Simulation summary

crystal, space group, system, method, result
NaRa2O6Br, Fm-3m, -1.5% biaxial strain in the (001) plane, N12-SX, computed min. direct gap 2.887 eV; strain energy 3.378 meV/atom; mean biaxial stress (tension positive) -2.261 GPa
HfSnSSe₃, P3m1, P = 1.5 GPa, HSE06, computed min. direct gap 1.693 eV